V$_{5}$Ir$_{4}$Pt (P4/mmm, no. 123), (101) face, 10.7 Å film / HSE (remark: doubtful: it includes the strain energy of another functional's geometry) / surface energy γ: 2.67 J/m2
TaRu$_{2}$In (P4/mmm, no. 123), Pb$_\text{In}$, 1 in 8 / HSE (remark: doubtful: it includes the strain energy of another functional's geometry) / substitution energy E$_{sub}$: 2.04 eV
InSnSb (P3m1, no. 156), Mg$_\text{In}$, 1 in 9 / optB88-vdW / DOS near E$_{F}$ (about ±0.4 eV): 0.437 states/eV per atom
Sr$_{2}$Zn$_{3}$Ga$_{4}$Ge (P$\bar{4}$m2, no. 115), neutral O$_\text{i}$, 30-atom cell, from the pure elements / MACE-MPA-0 (machine-learned potential) / formation energy: -3.17 eV
SnGe$_{3}$RuP$_{4}$ (P1, no. 1) / MS-PBEl / conduction-band effective mass: 0.23 mₑ
Ta$_{2}$Mo$_{3}$S$_{5}$Se$_{5}$ (Cm, no. 8), two-dimensional structure, 1 layer / rev-vdW-DF2 (remark: doubtful: it includes the strain energy of another functional's geometry) / enthalpy of formation: -0.85 eV per atom
Y$_{6}$GaAs$_{2}$, thin film exposing the (10$\bar{1}$0) face, about 14 Å thick (on the ordered crystal's own axes), with La for the outermost Y / HSE12s / work function Φ: 2.75 eV
InClBr2 (P1), sheet, 2 layers / HSE06+D3 / theoretical electronic band gap: 4.31 eV
Mg4In3Ga2 (C2/m), (100) surface, 9.2 Å film / HSE / work function Φ: 4.00 eV
NbIr$_{2}$Rh (P4/mmm, no. 123) / GGA-PBEsol / DOS near E$_{F}$ (about ±0.4 eV): 0.465 states/eV per atom / G$_{Hill}$: 202.7 GPa / VRH Young's modulus: 503.4 GPa / elastic constant C$_{11}$: 533.4 GPa / elastic constant C$_{12}$: 210.9 GPa / elastic constant C$_{13}$: 229.3 GPa
monoclinic ReTa$_{2}$S$_{5}$Se (Cm) / rVV10 / DOS near E$_{F}$ (about ±0.4 eV): 0.430 states/eV per atom
Hf$_{2}$BC$_{3}$ (Imm2, no. 44) / GGA-PBEsol (remark: doubtful: the cell and its end members may not have kept one structure) / alloy formation enthalpy from the P6/mmm parent compounds HfB$_{2}$ and HfC$_{2}$: 14.01 meV atom⁻¹
L12 MnPd$_{3}$, (111) face, 6.7 Å film / MACE-MPA-0 (machine-learned potential) / surface energy γ: 1.38 J/m2
TiV$_{2}$, thin film exposing the (110) face, about 9 Å thick, with Zr for the outermost Ti / r²SCAN / DOS near E$_{F}$ (about ±0.2 eV): 1.568 states/eV per atom
Sc$_{7}$TaPt$_{2}$Pd$_{4}$Zn$_{2}$ (Cm, no. 8), middle pair / r²SCAN / DOS near E$_{F}$ (about ±0.4 eV): 0.680 states/eV per atom
Sc$_{3}$O (P6$_{3}$/mcm, no. 193) / OFR2 / DOS near E$_{F}$ (about ±0.4 eV): 1.056 states/eV per atom
Zn$_{2}$CdHg$_{4}$STe$_{6}$ (Cm, no. 8) / Stillinger-Weber (force field) / compression modulus: 49 GPa
Cu4Cd2SiGeSe4Te4 (P1) / HSE / enthalpy of formation: -0.39 eV per atom
La$_{2}$Co$_{2}$Ge$_{2}$N (C2/m, no. 12), (010) face, 7.9 Å film / r²SCAN / surface energy γ: 1.48 J/m2
TeAsCl (P3m1) / MS0 (remark: doubtful: it includes the strain energy of another functional's geometry) / enthalpy of formation: -0.32 eV per atom
In$_{3}$Ga$_{3}$P$_{4}$As$_{2}$ (Pmm2, no. 25), neutral P$_\text{In}$ (next to 2 As and 2 P), 24-atom cell / HSE / theoretical widest band gap in the vicinity of the Fermi level: 0.760 eV / theoretical energy gap between occupied and unoccupied states: 0.760 eV
CuAu$_{3}$In$_{8}$ (P422, no. 89) / r²SCAN / ρ: 10.12 g/cm³ / mean nearest-neighbour (NN) spacing: 2.841 Å / a: 6.813 Å / unit-cell edge length c: 5.562 Å / Au–neighbour distance averaged over the 10 closest atoms: 2.914 Å / Cu–neighbour distance averaged over the 10 closest atoms: 2.853 Å
LaMoO4 (C2/c), (010) surface, 11.4 Å film / r²SCAN / magnetic moment per atom: 0.17 μB/atom
InSbS (C2/m, no. 12), two-dimensional structure, 4 layers / HSE06+D3 / E$_{vac}$ − E$_{VBM}$: 5.42 eV